First-principles data

HSE06 predicts that V_O + F near the interface of a-HfO2 on a-InGaZn4O7 (in the amorphous InGaZn4O7, 0.9 Å away from interface 2) (remark: one site in one model; shallow levels aren't counted) has a stable charge across the gap of amorphous InGaZn4O7 of 1 e.
HISS gives H interstitial near the amorphous Al2O3/amorphous InGaZn4O7 interface (within amorphous Al2O3, 1.1 Å off interface 1, attached to 1 O in charge state q = +1, to 1 Ga and 1 Zn in charge state q = -1) (remark: one site in one model; shallow levels aren't counted) a stable charge across the gap of amorphous InGaZn4O7 of 1 e.